* Ga2O3 in the amorphous state, Ga atom (bonded to 4 O; 3.64 Å from the defect) at an O vacancy holding two H (charge 0; as two H on metals; the missing O was bonded to 4 Ga; nearest metals Ga at 1.8 Å, Ga at 2.1 Å, Ga at 2.2 Å, Ga at 2.3 Å and Ga at 3.2 Å): HSE06 on r2SCAN geometries (remark: such values missed their lab check; a learned potential made the glass) nuclear quadrupole coupling constant C_Q of ⁷¹Ga -19.0 MHz